formula, case, theory, remark, energy of the +1/0 charge transition level above the valence-band maximum of silicon [eV]
dangling bond of Si3≡Si• type near the Si(001)/SiO2 interface, 0.8 Å into the Si from interface 2, HISS, one site in one model; one charge is only metastable; the same calculation in HSE06 failed its lab check, -0.03